Within DFT (LDA), a (110) surface slab of FeSi2 (iron disilicide) (about 8 Å thick, with cobalt in place of the outermost iron) is found to have a density of states within about 0.2 eV of the Fermi level of 0.756 states/eV per atom. Ga2 In1 Sn1(101) surface in P4/nmm, tetragonal (12.3 Å thick film) was studied in r2SCAN-L (remark: doubtful), where its density of states within about 0.2 eV of the Fermi level equals 0.462 states/eV per atom. Within hybrid DFT (HSE06), a neutral V_Pd center in Ca1 O3 Pd1 in P6322, hexagonal (cell size N_atoms = 30) is found to have a calculated widest gap near the Fermi level of 1.156 eV, a calculated gap between filled and empty levels of 0.000 eV, a net spin moment of the cell of 4 μB and a largest spin moment on one atom of 0.521 μB. Ni4 Ti1(110) surface in I4/m, tetragonal (11.9 Å thick film) was studied in MS1, where its work function equals 4.31 eV. In2 O5 Sn1(001) surface in Cmcm, orthorhombic (15.7 Å thick film) was studied in SG4, where its ionization energy equals 6.27 eV. Within DFT (r2SCAN), Ag3 Au1(110) surface in Cmcm, orthorhombic (9.9 Å thick film) is found to have a work function of 4.27 eV. RbRuF6 (rubidium hexafluororuthenate(V)) in R-3m, rhombohedral was studied in PBEsol+DMFT, where its largest lasting moment of a d shell in the paramagnet equals 2.597 μB and its largest instantaneous moment of a d shell equals 2.829 μB. Cl1 N2 Sr2(010) surface in C2/c, monoclinic (4.1 Å thick film) was studied in DFT (LDA), where its density of states within about 0.2 eV of the Fermi level equals 0.430 states/eV per atom. Pd1 Pt2 Sr6(10-11) surface in P-31m, trigonal (14.1 Å thick film) was studied in MACE-MPA-0 (machine-learned potential), where its surface energy equals 0.38 J/m2. A neutral V_I center in I4 Se1 Tl2 in I4/mmm, tetragonal (cell size N_atoms = 28) was studied in r2SCAN+rVV10, where its net spin moment of the cell equals 1 μB and its largest spin moment on one atom equals 0.510 μB. A Pd_Co center in Co1 Ir2 Pt1 in P4mm, tetragonal (1/8 substitution) was studied in DFT (PBEsol), where its lattice constant a equals 2.695 Å, its lattice constant c equals 7.476 Å, its mean distance from the doped site to its 12 nearest neighbours equals 2.681 Å and its change in volume per atom equals 1.092 %. Within hybrid DFT (HSE06), a Na_Hf center in Co2 Hf1 Si2 in I4/mmm, tetragonal (1/5 substitution) is found to have a density of states within about 0.4 eV of the Fermi level of 0.268 states/eV per atom. Sn substituting for In (site 1 of 5) in In5Ga3Te2Se6 in P1 (1 in 10) was studied in DFT (LDA) (remark: doubtful: it includes the strain energy of another functional's geometry), where its substitution energy equals 1.15 eV. Within DFT (r2SCAN), the (110) surface of Ti3Co5Al2 in P4/mmm (8.2 Å film) (remark: doubtful) is found to have a net moment of 0.21 μB/atom. A Ga_W center in W2B (ditungsten boride) in I4/mcm, tetragonal (1/16 substitution) was studied in DFT (r2SCAN), where its substitution energy equals 1.39 eV. Al5 Co6 Ge1(010) surface in Cmmm, orthorhombic (12.0 Å thick film) was studied in PET-OMat-S (machine-learned potential), where its surface energy equals 1.84 J/m2. Co1 Cu1 Pt2(110) surface in P4/mmm, tetragonal (3.8 Å thick film) was studied in DFT (r2SCAN), where its net moment equals 0.77 μB/atom. Sc6 Zn7 in R-3m, rhombohedral was studied in DFT (r2SCAN), where its density of states within about 0.4 eV of the Fermi level equals 0.958 states/eV per atom. Within HSE06+D3(BJ), a Te_S center (next to 2 Mo and 1 V) in Mo2 S8 V1 Zr1 in Pmm2, orthorhombic (1/16 substitution) (remark: doubtful: it includes the strain energy of another functional's geometry) is found to have a substitution energy of 0.92 eV. Within HSE06+D3, Ge1 S1 Se3 Sn1 in P21/m, monoclinic is found to have a mean spacing of the layers of 6.300 Å. A neutral C interstitial in Cu7Zn in Fm-3m (32-atom cell, Cu-rich) was studied in hybrid DFT (HSE06) (remark: doubtful: it includes the strain energy of another functional's geometry), where its defect formation energy equals 3.26 eV. Ag3 Al5 in P4/mmm, tetragonal was studied in DFT (PBEsol), where its density of states within about 0.2 eV of the Fermi level equals 0.359 states/eV per atom. MgIrAgIn in F-43m was studied in DFT (r2SCAN), where its density of states within about 0.4 eV of the Fermi level equals 0.369 states/eV per atom. A neutral Sn_Ge center (next to 3 Ge and 1 Sn) in Ge3 Sn2 in I41, tetragonal (in the tin-rich limit, using a cell of 30 atoms) was studied in PET-MAD-S 1.6 (machine-learned potential), where its defect formation energy equals 0.09 eV. Within MACE-MPA-0 (machine-learned potential), a neutral Pd vacancy in PdCuTe4 in P2/m (24-atom cell, from the pure elements) (remark: doubtful: the cells may differ in a second way, such as a distortion that only some of them made, so their differences needn't come from the stated change) is found to have a defect formation energy of 1.83 eV. Within SevenNet-0 (machine-learned potential), S substituting for Te in Cd2HgSe2Te in Imm2 (1 in 5) is found to have a substitution energy of -0.06 eV. Within DFT (PBEsol), Ta2NbRu2Cu in P4mm is found to have an elastic constant C33 of 260.7 GPa, an elastic constant C44 of 78.31 GPa, a Poisson's ratio (Hill average) of 0.360, a longitudinal speed of sound in a polycrystal of 5.010 km/s, a transverse speed of sound in a polycrystal of 2.341 km/s and an elastic Debye temperature of 316.0 K. A neutral V_Fe center (site 1 of 4) in Co3 Fe13 in P4/mmm, tetragonal (cell size N_atoms = 32) was studied in DFT (PBEsol), where its density of states within about 0.4 eV of the Fermi level equals 0.830 states/eV per atom, its spin polarisation near the Fermi level equals 13.36 % and its largest spin moment on one atom equals 2.583 μB. Within optPBE-vdW, B5 Br2 Cu10 In5 Se18 in P1, triclinic (two solute atoms far from each other) is found to have a calculated widest gap near the Fermi level of 0.543 eV and a calculated gap between filled and empty levels of 0.543 eV. A neutral V_Al center (10-fold site) in Al9 Co2 Y3 in Immm, orthorhombic (cell size N_atoms = 28) was studied in r2SCAN+rVV10+SOC, where its density of states within about 0.4 eV of the Fermi level equals 0.460 states/eV per atom. Within DFT (r2SCAN), F8 Fe2 Mn1(101) surface in I-42m, tetragonal (4.3 Å thick film) (remark: not the ground state) is found to have an ionization energy of 7.27 eV. The (110) surface of La8Zn in I4/mmm (22.6 Å film) was studied in hybrid DFT (HSE06), where its work function equals 2.85 eV.